First-principles data

Within PBEsol+D3(BJ), antimony substituting for cadmium (site 3 of 3) in MgCd6Te7 [Cm, #8] (1 in 12) is found to have a total spin moment per cell of 1 μ_B and a largest single-site spin moment (m_max) of 0.550 μ_B.